DFT results

Sr(HF2)2 [Fddd] / HSE06 / calculated minimum direct energy gap: 9.78 eV
Ac9Sb4As2N3 [Pnma] / HSE06 / calculated minimum direct energy gap: 0.71 eV
DyGaO3 (dysprosium gallium oxide) [Pnma] / HSE06 (remark: 4f levels left out) / calculated minimum direct energy gap: 5.80 eV / calculated band gap with SOC: 5.78 eV
CuCrO4 (copper chromium oxide) [P-1] / r²SCAN+U+rVV10 / calculated minimum direct energy gap: 2.12 eV
Ca6Cd2As2S5 [R-3m] / HSE06 / calculated minimum direct energy gap: 2.13 eV
AlTaN2 (aluminum tantalum nitride) [P63/mmc] / HSE06 / calculated minimum direct energy gap: 2.20 eV / calculated band gap with SOC: 1.61 eV
SeO2 [Pbcm] / HSE06 / calculated minimum direct energy gap: 5.14 eV
MgSnP2 (magnesium tin phosphide) [I-42d] / r²SCANh / calculated minimum direct energy gap: 2.29 eV / crystal density: 3.42 g/cm³ / ΔE vs. competing phases: -10 meV atom⁻¹
ordered Ca2Ge0.5Si0.5 [Pmc21] / r2SCAN / calculated minimum direct energy gap: 0.57 eV
AcMg3Sb3 (actinium magnesium antimonide) [R-3] / HSE06 / calculated minimum direct energy gap: 1.88 eV / calculated band gap with SOC: 1.15 eV
CdIn2SiP4 [I-42m] / HSE06 / calculated minimum direct energy gap: 2.07 eV / crystal density: 4.38 g/cm³
Li2Mn2O7 [C2/c] / HSE06 / calculated minimum direct energy gap: 1.75 eV
NaBaSnTaO6 [P42/mmc] / HSE06 / calculated minimum direct energy gap: 5.48 eV / crystal density: 7.03 g/cm³ / ΔE vs. competing phases: 12 meV atom⁻¹
GdSc14TiO24 (gadolinium scandium titanium oxide) [P1] / HSE06 / calculated minimum direct energy gap: 2.56 eV
Th2TiN4 (thorium titanium nitride) [Cmce] / HSE06 / calculated minimum direct energy gap: 1.19 eV / calculated band gap with SOC: 1.10 eV
CdAs2O6 [P-31m] / HSE06 / calculated minimum direct energy gap: 4.72 eV / calculated band gap with SOC: 4.24 eV
W6TeBr3Cl7 [R32] / HSE06 / calculated minimum direct energy gap: 3.21 eV
K2NaRuO5 [P31] / HSE06 / calculated minimum direct energy gap: 1.90 eV
Pb2HgCrO6 (lead mercury chromium oxide) [P-1] / HSE06 / calculated minimum direct energy gap: 2.78 eV / calculated band gap with SOC: 2.77 eV
HfMo2O8 (hafnium molybdenum oxide) [P63/m] / HSE06 / calculated minimum direct energy gap: 5.10 eV
Be2V2O7 [P-1] / HSE06 / calculated minimum direct energy gap: 3.39 eV
Ba2WRe2O12 (barium tungsten rhenium oxide) [P-1] / r2SCAN / calculated minimum direct energy gap: 4.00 eV
pyroxene-type BiGaO3 / HSE06 / calculated minimum direct energy gap: 3.17 eV / calculated band gap with SOC: 2.91 eV
NaAg3Ge2O6 [C2/m] / HSE06 / calculated minimum direct energy gap: 1.79 eV / calculated band gap with SOC: 1.79 eV
Y3As5O12 [I-43m] / HSE06 / calculated minimum direct energy gap: 4.77 eV / calculated band gap with SOC: 4.60 eV / crystal density: 4.77 g/cm³ / ΔE vs. competing phases: 52 meV atom⁻¹
Cu2Ga2GeSiS8 [C2] / HSE06 / calculated minimum direct energy gap: 3.14 eV / calculated band gap with SOC: 3.13 eV / crystal density: 3.59 g/cm³ / ΔE vs. competing phases: 17 meV atom⁻¹
Zn5Re2N8 [P-42m] / r2SCAN / calculated minimum direct energy gap: 0.93 eV / calculated band gap with SOC: 0.56 eV
HfMo3Cl10 (hafnium molybdenum chloride) [C2/m] / HSE06 / calculated minimum direct energy gap: 3.93 eV
Mg2Nb5Ir5Zn3Sb2 [Imm2] / HSE06 / calculated minimum direct energy gap: 0.75 eV / calculated band gap with SOC: 0.66 eV
LiBaP (lithium barium phosphide) [P-6m2] / HSE06 / calculated minimum direct energy gap: 1.36 eV / calculated band gap with SOC: 1.36 eV / crystal density: 3.86 g/cm³ / ΔE vs. competing phases: 39 meV atom⁻¹
InHfF5 (indium hafnium fluoride) [Cmcm] / HSEsol / calculated minimum direct energy gap: 2.66 eV / calculated band gap with SOC: 2.64 eV / crystal density: 4.86 g/cm³ / ΔE vs. competing phases: 56 meV atom⁻¹
InGaAs2 [Pmc21] / r2SCAN / calculated minimum direct energy gap: 0.35 eV / calculated band gap with SOC: 0.28 eV; vs lab value: Ga0.5In0.5As (alloy, F-43m): band gap 0.75 eV, band gap 0.72 eV (polycrystal, 300 K, direct, n = 5e16 to 2.5e18 cm-3, photoconductivity)